Simulation summary

| crystal | space group | method | remark | ΔEf [eV per atom] |
|---|---|---|---|---|
| distrontium diphosphate | #12 | LDA | doubtful: it includes the strain energy of another functional's geometry | -3.09 |
| SrHfN₂ | #129 | mBEEF | - | -1.61 |
| IrNiSb | #129 | PET-OMat-S (machine-learned potential) | - | 0.04 |
| CsRbTeF₆ | #143 | PET-MAD-S 1.6 (machine-learned potential) | - | -2.67 |
| Ca₄NAsTe | #63 | r2SCAN | - | -1.47 |
| RbAcS₂ | #194 | r2SCAN | - | -2.20 |
| K₅RbOTe₂ | #107 | PBEsol | - | -1.02 |
| Ti2WPt | Fm-3m | PET-OMat-S (machine-learned potential) | - | -0.52 |
| Ag2MgGeSe2Te2 | C2 | HSE06 | - | -0.46 |
| CsRb₃Au₂HCl | #6 | HSE06 | - | -0.65 |
| ZrHfCN | #119 | mBEEF | - | -1.50 |
| HfMoSe₂Te₂ | #156 | r2SCAN+rVV10 | - | -0.71 |